Relaxed structures from a DFT study of a Ga vacancy near the interface of Si3N4 on the polar faces of Al0.25Ga0.75N

They can include metastable forms and reference structures, such as a clean host or a free molecule. Learned potentials proposed many of the starting structures, and made any amorphous part.

A periodic cell (Al20Ga54H21N146Si50, charge -2, net moment 1 μB), relaxed in r2SCAN:
291
Lattice="11.4786 0 0 -0.4415 11.4701 0 -0.3003 -0.2072 23.7841" pbc="T T T"
H 7.255 10.331 -0.002
N 10.199 1.198 0.457
N 0.044 6.627 0.525
N 9.174 4.405 0.665
N 6.989 1.978 0.755
N 3.833 2.712 0.824
N 0.752 3.518 0.824
N 6.091 5.022 0.756
N 2.127 8.896 0.817
N 10.563 9.679 0.794
N 4.304 11.077 0.764
N 1.638 0.413 0.911
N 3.106 5.8 0.908
N 8.302 7.367 0.895
N 5.239 8.037 0.884
N 7.466 10.424 0.98
Ga 8.737 2.497 1.242
Al 0.409 1.674 1.343
Ga 10.139 7.856 1.319
Al 9.249 10.964 1.298
Ga 6.537 0.28 1.421
Ga 3.356 0.89 1.431
Ga 5.691 3.183 1.396
Ga 10.951 4.866 1.392
Ga 7.837 5.569 1.437
Al 4.762 6.265 1.44
Ga 1.798 7.044 1.36
Al 0.84 10.186 1.395
Ga 2.582 4.098 1.451
Ga 6.984 8.631 1.519
Ga 3.902 9.327 1.484
N 0.362 1.753 3.246
N 8.788 2.515 3.234
N 9.226 10.937 3.203
N 5.663 3.317 3.346
N 10.965 4.839 3.292
N 7.823 5.541 3.348
N 1.743 7.108 3.341
N 10.103 7.837 3.263
N 0.863 10.074 3.297
N 6.524 0.209 3.354
N 3.49 0.953 3.368
N 2.578 4.056 3.39
N 4.823 6.325 3.354
N 6.941 8.611 3.416
N 3.898 9.319 3.401
Ga 1.682 0.443 3.917
Ga 10.1 1.239 3.933
Ga 7.001 2.01 3.941
Al 3.043 5.828 3.929
Ga 10.543 9.646 3.922
Ga 3.903 2.751 3.989
Ga 0.804 3.514 3.966
Ga 9.203 4.286 3.955
Al 6.089 5.055 3.972
Ga -0.029 6.605 3.979
Ga 8.327 7.342 3.961
Al 5.217 8.078 4.007
Al 2.137 8.851 3.982
Ga 7.454 10.43 3.962
Ga 4.344 11.142 4.035
N 6.107 5.04 5.849
N 3.004 5.841 5.842
N 1.691 0.46 5.87
N 10.103 1.236 5.861
N 6.991 1.954 5.898
N 3.897 2.746 5.923
N 0.779 3.541 5.91
N 9.255 4.305 5.891
N -0.011 6.546 5.899
N 8.317 7.359 5.868
N 5.186 8.128 5.879
N 2.165 8.843 5.871
N 10.529 9.645 5.852
N 7.411 10.449 5.887
N 4.365 11.127 5.978
Al 6.555 0.204 6.542
Ga 8.775 2.495 6.526
Ga 5.675 3.258 6.54
Ga 2.57 4.049 6.527
Al 10.988 4.81 6.529
Ga 7.879 5.571 6.509
Ga 4.779 6.321 6.521
Al 1.717 7.093 6.488
Ga 10.107 7.86 6.546
Ga 6.983 8.644 6.504
Al 3.886 9.361 6.527
Ga 0.805 10.132 6.526
Ga 3.444 0.958 6.571
Ga 0.38 1.731 6.56
Ga 9.211 10.914 6.576
N 6.51 0.218 8.435
N 11.013 4.765 8.416
N 7.805 5.552 8.432
N 1.732 7.089 8.374
N 10.075 7.741 8.383
N 6.944 8.627 8.438
N 3.928 9.324 8.415
N 1.078 10.254 8.429
N 9.121 11.024 8.424
N 3.421 1.014 8.53
N 0.424 1.703 8.523
N 8.758 2.539 8.455
N 5.629 3.286 8.491
N 2.618 4.008 8.483
N 4.826 6.319 8.475
Ga 9.204 4.336 9.02
Al 6.111 5.036 9.047
Ga -0.066 6.631 9.018
Ga 8.362 7.388 9.004
Al 5.24 8.095 9.03
Ga 10.085 1.202 9.096
Ga 6.997 1.992 9.08
Al 3.905 2.764 9.102
Ga 0.838 3.514 9.128
Ga 3.018 5.819 9.088
Ga 2.149 8.83 9.136
Ga 7.484 10.412 9.064
Ga 4.308 11.136 9.064
Al 1.705 0.482 9.199
N 6.138 5.019 10.941
N 8.364 7.407 10.925
N 5.222 8.1 10.92
N 10.084 1.327 11.046
N 3.916 2.784 11.006
N 9.2 4.328 10.952
N 2.971 5.856 11.04
N -0.008 6.666 10.951
N 7.452 10.422 11.038
N 4.275 11.06 11.012
N 1.719 0.495 11.123
N 7.047 1.989 11.061
N 0.825 3.514 11.13
N 2.188 8.823 11.097
Ga 10.97 4.898 11.508
Ga 4.793 6.286 11.548
N 10.604 9.818 11.52
Ga 6.497 0.164 11.58
Al 8.799 2.585 11.572
Ga 5.691 3.249 11.619
Ga 7.882 5.649 11.566
Ga 10.132 8 11.569
Ga 7.01 8.615 11.556
Al 3.935 9.277 11.608
Ga 3.508 0.987 11.696
Al 0.353 1.728 11.656
Al 1.667 7.091 11.676
Ga 9.201 11.013 11.676
Ga 2.602 4.073 11.772
Ga 0.924 10.143 11.889
H 0.237 1.569 13.24
H 3.876 1.186 13.311
N 6.086 -0.019 13.411
N 8.93 2.944 13.39
N 10.798 5.187 13.45
N 8.057 5.758 13.498
N 4.999 6.113 13.453
N 9.988 7.768 13.498
N 6.985 8.277 13.453
N 1.401 7.157 13.559
N 4.072 8.686 13.566
N 5.571 3.161 13.708
N 2.948 4.27 13.658
N 8.983 0.037 13.84
H -0.016 4.512 13.85
H 6.542 3.396 13.944
Si 9.143 4.563 13.922
N 1.645 9.848 13.858
Si 8.402 7.401 13.993
Si 5.497 7.617 14.036
H 4.274 9.624 13.95
Si -0.215 6.831 14.104
Si 4.556 4.655 14.196
H 0.438 2.651 14.289
Si 2.396 8.346 14.322
H 9.299 10.982 14.314
Si 5.536 1.328 14.389
Si 6.938 11.203 14.491
Si 8.802 1.72 14.569
N 0.551 3.375 15.017
N 7.2 1.404 15.137
Si 2.17 3.891 15.115
Si 0.908 10.598 15.119
N 1.512 0.805 15.381
N 10.677 10.634 15.54
N 9.203 4.328 15.598
N 3.367 2.728 15.707
N 8.464 7.853 15.714
N 4.631 0.441 15.768
N 10.071 1.837 15.782
N 5.69 7.647 15.757
N 6.575 10.177 15.789
N 4.708 4.828 15.938
N -0.376 6.786 15.873
Si 10.608 3.454 16.021
N 2.81 8.034 16.024
Si -0.12 0.802 16.121
Si 3.012 1.167 16.143
H 9.057 5.132 16.192
N 1.952 5.243 16.252
Si 7.036 8.589 16.282
Si 9.809 7.583 16.738
Si 4.539 3.336 16.827
Si 4.377 7.922 16.75
N 1.293 10.033 16.777
Si 5.255 10.858 16.766
H 6.398 2.036 16.887
Si 3.449 5.388 17.046
Si 0.5 5.747 17
Si -0.361 10.199 17.156
N 4.25 9.566 17.401
N 11.068 4.204 17.468
Si 2.514 9.157 17.453
N 5.696 2.353 17.568
H 6.811 6.044 17.685
N 2.587 1.348 17.794
N 10.307 8.912 17.796
N -0.154 0.316 17.862
N 9.4 6.436 17.94
N 6.857 0.117 18.027
N 4.064 6.69 17.954
N 7.086 8.763 18.003
N 3.5 3.999 18.052
H 2.009 0.622 18.186
N 0.61 6.736 18.446
H 8.765 2.131 18.456
Si 7.929 5.991 18.639
Si 7.372 10.354 18.726
Si 2.667 2.732 18.785
Si 10.059 3.882 18.9
Si 5.925 1.274 18.994
N 9.632 2.201 18.985
N 8.351 4.426 19.188
Si 10.568 6.508 19.22
N 2.111 8.838 19.196
Si 10.357 0.681 19.273
N 8.976 10.664 19.364
Si 10.112 9.291 19.492
Si 6.501 8.123 19.564
Si 4.275 6.273 19.67
N 4.978 -0.058 19.803
N 1.287 3.024 19.812
Si 1.607 7.26 19.794
N 10.922 4.973 19.93
N 3.792 2.31 19.989
N 5.426 4.901 20.015
N 2.567 5.853 20.131
N 7.499 6.859 20.095
N 4.896 7.92 20.125
N 6.393 2.477 20.219
N 9.905 7.766 20.171
N 6.636 9.752 20.166
Si 7.107 4.043 20.285
N 2.14 0.313 20.364
Si 1.719 10.057 20.432
Si 1.118 4.648 20.461
N -0.027 9.883 20.453
Si 3.773 0.745 20.644
Si 4.89 3.37 20.604
Si 4.783 9.738 20.649
Si 1.125 1.593 20.9
N 10.986 0.932 20.993
H -0.386 10.701 20.964
Si 8.696 7.37 21.314
N 0.708 7.364 21.416
H 0.168 8.229 21.373
N 3.14 9.875 21.526
Si 7.262 10.094 21.762
N 8.366 0.283 22.005
N 7.349 4.316 22.024
N 0.772 4.825 22.174
N 9.546 6.026 22.207
N 8.208 8.746 22.162
N 4.073 0.941 22.322
N 4.51 3.646 22.261
N 5.532 10.15 22.252
H 7.567 0.819 22.366
Si 9.807 1.254 22.371
N 1.669 2.296 22.383
N 10.109 3.034 22.365
H 5.479 6.135 22.383
Si -0.162 6.238 22.498
Si 8.958 4.401 22.68
Si 5.767 4.745 22.792
Si 4.051 10.828 22.805
Si 3.424 2.411 22.891
Si 0.371 3.347 22.889
H 4.961 7.884 23.648
H 1.905 8.669 23.58
H 10.21 9.448 23.554
H 7.945 7.312 23.669

A periodic cell (Al20Ga54H21N146Si50, charge +3), relaxed in r2SCAN:
291
Lattice="11.4786 0 0 -0.4415 11.4701 0 -0.3003 -0.2072 23.7841" pbc="T T T"
H 7.223 10.318 0.012
N 10.197 1.208 0.465
N 0.041 6.631 0.533
N 9.177 4.407 0.682
N 6.993 1.983 0.788
N 3.837 2.722 0.831
N 0.748 3.526 0.838
N 6.09 5.027 0.764
N 2.136 8.895 0.795
N 10.563 9.684 0.788
N 4.306 11.087 0.774
N 1.644 0.435 0.929
N 8.296 7.366 0.908
N 5.241 8.041 0.892
N 3.095 5.803 0.964
N 7.458 10.423 0.99
Ga 8.744 2.499 1.234
Al 0.398 1.687 1.341
Ga 10.132 7.856 1.291
Al 0.854 10.188 1.349
Al 9.241 10.972 1.271
Ga 6.535 0.281 1.421
Ga 3.374 0.901 1.429
Ga 5.69 3.192 1.394
Ga 10.95 4.875 1.396
Ga 7.834 5.569 1.438
Al 4.773 6.271 1.437
Ga 1.783 7.06 1.355
Ga 2.574 4.084 1.452
Ga 6.981 8.632 1.521
Ga 3.904 9.334 1.472
N 9.224 10.942 3.198
N 0.359 1.753 3.261
N 8.794 2.515 3.257
N 10.966 4.846 3.316
N 10.101 7.837 3.261
N 0.895 10.085 3.253
N 6.531 0.206 3.373
N 3.502 0.957 3.371
N 5.667 3.32 3.356
N 2.578 4.053 3.4
N 7.826 5.547 3.368
N 4.821 6.324 3.359
N 1.735 7.112 3.357
N 6.942 8.61 3.437
N 3.901 9.323 3.396
Ga 10.585 9.659 3.806
Ga 1.698 0.444 3.892
Ga 10.1 1.238 3.91
Ga 6.998 2.012 3.921
Ga 9.201 4.286 3.94
Al 3.041 5.826 3.907
Ga 8.325 7.346 3.941
Ga 7.453 10.427 3.931
Ga 3.909 2.751 3.98
Ga 0.808 3.516 3.951
Al 6.085 5.055 3.964
Ga -0.031 6.613 3.957
Al 5.203 8.077 3.988
Al 2.146 8.863 3.965
Ga 4.345 11.139 4.025
N 10.619 9.67 5.728
N 2.987 5.839 5.838
N 1.71 0.475 5.86
N 10.104 1.206 5.912
N 6.997 1.952 5.904
N 3.904 2.752 5.927
N 0.771 3.549 5.917
N 9.253 4.295 5.905
N 6.109 5.046 5.857
N 8.331 7.373 5.908
N 5.164 8.119 5.868
N 2.17 8.847 5.861
N 7.438 10.436 5.916
N -0.045 6.58 5.96
N 4.381 11.125 5.986
Ga 10.131 7.948 6.35
Ga 9.277 10.852 6.359
Al 6.561 0.205 6.519
Ga 0.408 1.731 6.519
Ga 8.762 2.49 6.488
Ga 5.675 3.255 6.524
Ga 2.576 4.047 6.501
Al 10.978 4.804 6.497
Ga 7.875 5.561 6.469
Ga 4.763 6.315 6.497
Al 1.731 7.113 6.461
Ga 6.92 8.629 6.479
Al 3.876 9.365 6.519
Ga 3.461 0.962 6.562
Ga 0.865 10.158 6.554
N 9.471 8.687 8.165
N 9.133 9.882 8.188
N 6.582 0.192 8.433
N 8.763 2.502 8.448
N 10.989 4.782 8.412
N 7.832 5.581 8.419
N 1.75 7.106 8.364
N 6.761 8.578 8.431
N 3.881 9.324 8.411
N 0.931 10.23 8.446
N 3.437 1.016 8.529
N 0.433 1.696 8.51
N 5.655 3.276 8.491
N 2.621 4.001 8.477
N 4.81 6.287 8.467
Ga 9.18 4.356 9.041
Al 6.1 5.024 9.049
Ga 8.119 7.391 9.043
Al 5.103 8.065 9.046
Ga 6.977 1.978 9.106
Al 3.917 2.749 9.104
Ga 0.901 3.495 9.149
Ga 3.056 5.792 9.097
Ga 0.212 6.391 9.111
Ga 2.083 8.919 9.126
Ga 7.307 10.285 9.127
Ga 4.289 11.12 9.056
Al 1.719 0.4 9.177
Ga 10.186 1.539 9.218
N 6.133 5.016 10.943
N -0.038 6.666 10.934
N 8.348 7.406 10.911
N 5.189 8.085 10.932
N 3.907 2.783 11.006
N 9.187 4.317 10.954
N 2.949 5.849 11.043
N 7.442 10.412 11.047
N 4.27 11.053 11.001
N 1.703 0.473 11.108
N 10.067 1.309 11.069
N 7.037 1.983 11.069
N 0.813 3.503 11.135
N 2.163 8.827 11.095
Ga 6.462 0.168 11.596
Al 8.757 2.591 11.612
Ga 5.671 3.241 11.64
Ga 10.949 4.864 11.554
Ga 7.859 5.637 11.591
Ga 4.778 6.276 11.572
Ga 10.095 7.987 11.579
Ga 6.96 8.603 11.587
Al 3.911 9.279 11.621
N 10.566 9.816 11.567
Ga 3.489 0.976 11.707
Al 0.382 1.699 11.692
Al 1.676 7.108 11.694
Ga 2.612 4.062 11.791
Ga 9.143 11.019 11.82
Ga 0.934 10.143 11.923
H 3.771 1.151 13.29
H 0.2 1.527 13.258
N 6.096 0.003 13.423
N 8.931 2.957 13.402
N 10.797 5.195 13.459
N 8.069 5.777 13.503
N 5.012 6.108 13.464
N 9.977 7.749 13.473
N 6.973 8.283 13.457
N 1.393 7.159 13.558
N 4.06 8.691 13.57
N 5.576 3.15 13.73
N 2.958 4.284 13.675
N 9.012 0.022 13.82
H -0.022 4.518 13.884
N 1.617 9.844 13.851
H 6.55 3.391 13.954
Si 9.144 4.571 13.955
Si 8.38 7.423 14.025
H 4.262 9.626 13.965
Si -0.207 6.83 14.132
Si 5.481 7.626 14.06
Si 4.574 4.655 14.231
H 0.446 2.655 14.318
Si 2.391 8.354 14.335
Si 5.59 1.341 14.436
H 9.32 10.991 14.355
Si 6.953 11.195 14.498
Si 8.826 1.732 14.588
N 0.544 3.406 15.014
N 7.241 1.396 15.148
Si 2.159 3.919 15.144
Si 0.897 10.607 15.124
N 1.514 0.815 15.373
N 10.667 10.647 15.538
N 9.201 4.337 15.619
N 3.351 2.758 15.721
N 8.467 7.872 15.718
N 4.65 0.479 15.768
N 10.088 1.847 15.78
N 5.691 7.657 15.766
N 6.581 10.182 15.793
N -0.383 6.797 15.877
Si 10.611 3.464 16.048
N 4.72 4.84 15.957
N 2.811 8.044 16.024
Si -0.113 0.809 16.142
Si 3.01 1.182 16.14
H 9.035 5.125 16.232
N 1.955 5.273 16.26
Si 7.035 8.598 16.307
Si 4.544 3.352 16.849
Si 9.805 7.594 16.76
Si 4.378 7.931 16.767
N 1.282 10.031 16.764
Si 5.269 10.88 16.783
H 6.429 2.072 16.936
Si 0.495 5.758 17.021
Si 3.452 5.406 17.067
Si -0.37 10.204 17.162
N 4.235 9.588 17.38
N 11.078 4.217 17.483
Si 2.5 9.171 17.47
N 5.686 2.353 17.583
H 6.813 6.046 17.696
N 2.586 1.359 17.787
N 10.298 8.92 17.804
N -0.148 0.322 17.867
N 6.847 0.124 18.036
N 9.402 6.442 17.951
N 4.063 6.708 17.966
N 7.081 8.773 18.015
N 3.491 4.008 18.057
H 2 0.633 18.175
H 8.734 2.148 18.538
N 0.608 6.752 18.453
Si 7.93 5.993 18.653
Si 7.371 10.367 18.744
Si 2.669 2.732 18.799
Si 10.064 3.888 18.922
Si 5.906 1.274 19.021
N 9.644 2.212 18.988
N 8.363 4.434 19.206
Si 10.57 6.519 19.237
N 2.11 8.851 19.198
Si 10.36 0.691 19.284
N 8.976 10.678 19.366
Si 10.106 9.309 19.503
Si 6.505 8.134 19.58
Si 4.281 6.284 19.69
N 4.979 -0.07 19.816
N 1.306 3.032 19.834
Si 1.611 7.272 19.803
N 10.943 4.985 19.941
N 3.828 2.297 19.964
N 5.431 4.908 20.015
N 2.57 5.864 20.137
N 7.507 6.871 20.107
N 4.898 7.928 20.134
N 6.404 2.483 20.224
N 9.895 7.779 20.182
N 6.643 9.76 20.181
Si 7.119 4.047 20.3
N 2.14 0.322 20.36
Si 1.717 10.068 20.443
Si 1.143 4.658 20.481
N -0.03 9.888 20.464
Si 4.895 3.376 20.61
Si 3.773 0.742 20.652
Si 4.784 9.735 20.669
Si 1.125 1.595 20.915
N 10.987 0.936 21.001
H -0.393 10.697 20.987
Si 8.692 7.377 21.34
N 0.693 7.371 21.409
H 0.167 8.246 21.381
N 3.135 9.88 21.537
Si 7.263 10.103 21.779
N 8.365 0.292 22.015
N 7.349 4.322 22.037
N 0.784 4.834 22.191
N 9.548 6.03 22.217
N 8.206 8.752 22.187
N 4.073 0.948 22.328
N 4.504 3.654 22.263
N 5.532 10.152 22.268
H 7.563 0.832 22.363
Si 9.805 1.263 22.368
N 1.666 2.296 22.4
N 10.111 3.043 22.372
H 5.473 6.145 22.392
Si -0.164 6.24 22.501
Si 8.958 4.404 22.689
Si 5.765 4.754 22.794
Si 4.051 10.836 22.812
Si 3.424 2.418 22.895
Si 0.37 3.353 22.897
H 10.194 9.447 23.548
H 1.93 8.648 23.559
H 7.924 7.312 23.681
H 4.972 7.889 23.654

A periodic cell (Al20Ga54H21N146Si50, charge +3), relaxed in r2SCAN:
291
Lattice="11.4786 0 0 -0.4415 11.4701 0 -0.3003 -0.2072 23.7841" pbc="T T T"
H 7.209 10.322 0.013
N 10.187 1.205 0.465
N 0.032 6.631 0.532
N 9.166 4.407 0.674
N 6.978 1.983 0.787
N 3.824 2.717 0.829
N 0.74 3.522 0.834
N 6.079 5.028 0.761
N 10.552 9.684 0.826
N 4.295 11.083 0.774
N 8.287 7.369 0.908
N 5.231 8.042 0.896
N 2.109 8.904 0.855
N 1.623 0.417 1.016
N 3.091 5.799 0.954
N 7.445 10.424 0.991
Ga 8.731 2.502 1.233
Al 0.378 1.69 1.349
Ga 10.121 7.853 1.306
Al 9.224 10.974 1.28
Ga 6.524 0.282 1.422
Ga 3.367 0.9 1.426
Ga 5.678 3.195 1.393
Ga 10.939 4.871 1.391
Ga 7.825 5.57 1.434
Al 4.763 6.272 1.44
Ga 1.775 7.047 1.356
Al 0.819 10.18 1.434
Ga 2.563 4.084 1.452
Ga 6.974 8.634 1.53
Ga 3.9 9.332 1.479
N 8.772 2.518 3.249
N 9.194 10.95 3.208
N 0.324 1.771 3.271
N 10.949 4.848 3.302
N 10.082 7.837 3.275
N 6.509 0.212 3.373
N 3.489 0.962 3.379
N 5.647 3.326 3.352
N 2.562 4.054 3.401
N 7.809 5.544 3.355
N 4.81 6.331 3.364
N 1.728 7.098 3.352
N 6.934 8.619 3.442
N 3.891 9.322 3.41
N 0.831 10.071 3.383
Ga 1.674 0.491 3.837
Ga 10.067 1.243 3.932
Ga 6.981 2.022 3.922
Ga 9.186 4.291 3.941
Al 3.036 5.821 3.916
Al 2.151 8.825 3.942
Ga 10.461 9.643 3.881
Ga 3.896 2.761 3.983
Ga 0.785 3.531 3.959
Al 6.076 5.058 3.965
Ga -0.047 6.606 3.969
Ga 8.308 7.335 3.956
Al 5.209 8.078 4.005
Ga 7.433 10.44 3.953
Ga 4.331 11.145 4.025
N 2.991 5.84 5.848
N 1.68 0.478 5.877
N 10.073 1.23 5.899
N 6.969 1.965 5.896
N 3.879 2.745 5.932
N 0.762 3.539 5.92
N 9.241 4.309 5.894
N 6.093 5.047 5.854
N -0.031 6.557 5.914
N 8.313 7.362 5.885
N 5.176 8.134 5.892
N 2.156 8.84 5.879
N 10.455 9.669 5.883
N 7.399 10.466 5.918
N 4.346 11.129 5.987
Ga 0.792 10.137 6.091
Al 6.525 0.227 6.52
Ga 0.356 1.745 6.544
Ga 8.736 2.519 6.5
Ga 5.657 3.268 6.524
Ga 2.556 4.046 6.514
Al 10.97 4.806 6.513
Ga 7.862 5.566 6.492
Ga 4.768 6.319 6.512
Al 1.705 7.075 6.476
Ga 10.092 7.849 6.519
Ga 6.973 8.644 6.486
Al 3.889 9.37 6.513
Ga 3.445 0.964 6.552
Ga 9.148 10.955 6.602
N 6.517 0.229 8.427
N 8.742 2.505 8.443
N 10.995 4.775 8.412
N 7.818 5.56 8.429
N 1.73 7.076 8.374
N 10.103 7.807 8.399
N 6.976 8.666 8.435
N 3.913 9.332 8.414
N 3.396 0.981 8.529
N 0.374 1.658 8.521
N 5.616 3.29 8.487
N 2.594 3.982 8.484
N 4.828 6.327 8.478
N 0.564 10.132 8.755
Ga 9.196 4.322 9.02
Al 6.112 5.038 9.047
Ga -0.059 6.606 9.026
Ga 8.352 7.383 9.002
Al 5.269 8.095 9.03
Ga 7.467 10.459 9.045
Ga 10.019 1.177 9.075
Ga 6.968 2.013 9.085
Al 3.904 2.761 9.105
Ga 0.812 3.522 9.135
Ga 3.038 5.771 9.094
N 10.956 9.89 9.058
Ga 4.312 11.137 9.088
Ga 2.336 8.649 9.224
Al 1.732 0.628 9.275
N 9.203 4.318 10.944
N 6.141 5.01 10.942
N 0.001 6.654 10.947
N 8.366 7.398 10.911
N 5.225 8.102 10.915
N 10.063 1.276 11.015
N 3.91 2.764 11.006
N 2.977 5.843 11.043
N 7.482 10.429 11.009
N 4.281 11.056 11.018
N 1.702 0.463 11.13
N 7.042 1.991 11.053
N 0.82 3.49 11.133
N 2.198 8.814 11.115
Ga 10.969 4.878 11.519
Ga 7.015 8.612 11.545
Ga 6.5 0.177 11.58
Al 8.789 2.581 11.563
Ga 5.683 3.24 11.629
Ga 7.88 5.636 11.562
Ga 4.804 6.279 11.555
Ga 10.122 7.942 11.563
Al 3.966 9.285 11.65
N 10.593 9.793 11.599
Ga 3.507 0.976 11.742
Al 0.329 1.709 11.668
Al 1.673 7.059 11.702
Ga 2.61 4.052 11.779
Ga 9.163 11.028 11.822
Ga 0.951 10.131 11.981
H 0.18 1.506 13.238
H 3.723 1.128 13.313
N 6.118 0.01 13.412
N 8.95 2.941 13.374
N 10.81 5.187 13.448
N 6.99 8.293 13.439
N 8.088 5.778 13.491
N 5.031 6.108 13.456
N 9.992 7.742 13.472
N 1.411 7.15 13.568
N 4.079 8.689 13.572
N 5.587 3.143 13.731
N 2.973 4.28 13.672
N 9.031 0.008 13.819
H 6.564 3.387 13.94
H -0.009 4.506 13.86
Si 9.161 4.558 13.929
N 1.639 9.837 13.855
Si 8.391 7.425 14.014
Si 5.509 7.625 14.049
H 4.278 9.618 13.981
Si -0.196 6.814 14.13
Si 4.589 4.655 14.225
H 0.461 2.649 14.313
Si 2.409 8.338 14.341
Si 5.634 1.345 14.443
H 9.338 10.98 14.359
Si 6.973 11.186 14.491
Si 8.85 1.726 14.568
N 0.557 3.398 15.01
N 7.269 1.391 15.149
Si 2.167 3.922 15.141
Si 0.915 10.602 15.129
N 1.534 0.809 15.369
N 10.686 10.641 15.534
N 9.208 4.323 15.597
N 3.358 2.765 15.724
N 8.477 7.873 15.711
N 4.669 0.485 15.76
N 10.104 1.84 15.77
N 5.705 7.656 15.759
N 6.592 10.181 15.789
N -0.375 6.79 15.875
Si 10.618 3.459 16.037
N 4.729 4.843 15.952
N 2.825 8.037 16.024
Si -0.097 0.805 16.136
Si 3.03 1.182 16.132
H 9.03 5.113 16.204
N 1.96 5.269 16.261
Si 7.047 8.597 16.303
Si 4.56 3.356 16.848
Si 9.813 7.589 16.754
Si 4.394 7.93 16.762
N 1.296 10.023 16.764
Si 5.281 10.879 16.779
H 6.448 2.079 16.939
Si 0.499 5.753 17.019
Si 3.459 5.408 17.063
Si -0.359 10.199 17.16
N 4.249 9.587 17.376
N 11.079 4.213 17.476
Si 2.516 9.166 17.47
N 5.702 2.361 17.582
H 6.816 6.043 17.692
N 2.603 1.355 17.781
N 10.306 8.916 17.8
N -0.136 0.318 17.863
N 9.404 6.44 17.948
N 6.853 0.124 18.035
N 4.074 6.707 17.964
N 7.087 8.771 18.013
N 3.502 4.007 18.053
H 2.005 0.633 18.159
H 8.746 2.14 18.508
N 0.61 6.748 18.452
Si 7.933 5.99 18.648
Si 7.375 10.365 18.742
Si 2.675 2.729 18.794
Si 10.065 3.884 18.914
Si 5.913 1.273 19.019
N 9.646 2.207 18.977
N 8.364 4.431 19.202
Si 10.571 6.515 19.234
N 2.117 8.846 19.197
Si 10.364 0.688 19.276
N 8.982 10.675 19.36
Si 10.11 9.305 19.498
Si 6.507 8.133 19.576
Si 4.284 6.284 19.687
N 4.982 -0.071 19.815
N 1.309 3.028 19.826
Si 1.613 7.268 19.801
N 10.944 4.98 19.935
N 3.831 2.296 19.962
N 5.432 4.905 20.012
N 2.573 5.861 20.133
N 7.509 6.869 20.103
N 4.901 7.927 20.133
N 6.405 2.48 20.227
N 9.895 7.776 20.179
N 6.646 9.758 20.18
Si 7.119 4.045 20.297
N 2.143 0.32 20.353
Si 1.72 10.065 20.438
Si 1.143 4.653 20.476
N -0.026 9.884 20.46
Si 3.775 0.74 20.648
Si 4.898 3.372 20.611
Si 4.786 9.734 20.666
Si 1.126 1.593 20.907
N 10.987 0.934 20.995
H -0.391 10.694 20.982
Si 8.692 7.374 21.339
N 0.692 7.366 21.407
H 0.169 8.242 21.379
N 3.136 9.877 21.536
Si 7.264 10.099 21.779
N 8.363 0.289 22.008
N 7.342 4.324 22.033
N 0.78 4.829 22.186
N 9.546 6.025 22.212
N 8.207 8.749 22.187
H 7.558 0.834 22.34
N 4.068 0.945 22.327
N 4.5 3.651 22.262
N 5.531 10.151 22.267
Si 9.801 1.261 22.364
N 1.66 2.286 22.399
N 10.105 3.039 22.368
H 5.463 6.145 22.386
Si -0.167 6.237 22.498
Si 8.952 4.402 22.685
Si 5.758 4.756 22.792
Si 4.048 10.832 22.809
Si 3.417 2.415 22.892
Si 0.364 3.348 22.893
H 1.871 8.698 23.616
H 10.225 9.46 23.584
H 7.921 7.324 23.682
H 4.964 7.893 23.659
